| Compound | Case | Functional | Remark | Result |
|---|---|---|---|---|
| interstitial O at a Σ17 61.9° (1 -5 5)/(-7 -1 1) asymmetric GB in bcc Mo | site ranked 38 of 60 from the most stable by a learned potential, 0.71 solute atoms per nm² | LAK + Landauer transport | the same calculation in r2SCAN missed its lab check on pure metals' clean boundaries; may depend on the cell's size | additional specific resistance due to the solute 0.041 fΩ m²; area-normalized resistance 1.07 fΩ m²; average probability that an electron coming from the (1 -5 5) grain is reflected 54.0 %; average probability that an electron coming from the (-7 -1 1) grain is reflected 56.7 %; Landauer conductance per unit cross-sectional area 0.5196 ×10¹⁵ S/m² |
| C at the (11-23)[1-100] symmetric tilt grain boundary in hcp Ru | interstitial, 1.21 solute atoms per nm² | PBEsol + Landauer transport | the same calculation in r2SCAN missed its lab check on pure metals' clean boundaries; may not be converged | additional specific resistance due to the solute -0.032 fΩ m²; area-normalized resistance 0.615 fΩ m²; mean electron reflection probability 51.6 %; Landauer conductance per unit cross-sectional area 0.8381 ×10¹⁵ S/m² |
| interstitial C at the asymmetric 52.2° grain boundary (3 -4 0)/(2 -11 10) (Σ75) in fcc Cu | site ranked 64 of 70 from the most stable by a learned potential, 1.04 solute atoms per nm² | r2SCAN + Landauer transport | this method missed its lab check on pure metals' clean boundaries; may depend on the cell's size; may not be converged | additional specific resistance due to the solute 0.067 fΩ m²; area-normalized resistance 0.263 fΩ m²; mean electron reflection probability 23.5 %; Landauer conductance per unit cross-sectional area 0.8937 ×10¹⁵ S/m² |